Compound	Symmetry	Method	Remark	Polycrystalline shear wave velocity [km/s]	Debye temperature (elastic) [K]
MgSnS3	Pnma	DFT-PBEsol	-	2.130	262.7
monoclinic SrH2PbO2BrCl	Cm, no. 8	HSE03	-	1.512	187.7
orthorhombic Mg4MnRu3Al4	Immm, no. 71	MACE-MPA-0 (machine-learned potential)	-	3.208	400.6
orthorhombic Rb4SnPbAs4	I222, no. 23	PET-OMat-S (machine-learned potential)	-	1.206	118.6
rhombohedral MgZn3Ge2O8	R-3m, no. 166	SevenNet-l3i5 (machine-learned potential)	-	3.515	531.6
Be2Zn3CdSeS3Te2	P1	PET-MAD-S 1.6+D3(BJ) (machine-learned potential)	-	2.585	309.3
Bi4Te3S3	Pmn21	PET-OMAD-S+D3(BJ) (machine-learned potential)	doubtful: it relaxed to a cell whose proportions differ from the given one's by over 8%	1.382	151.9
monoclinic Li2ScBiTe4	P2/m, no. 10	rev-vdW-DF2	-	1.954	212.1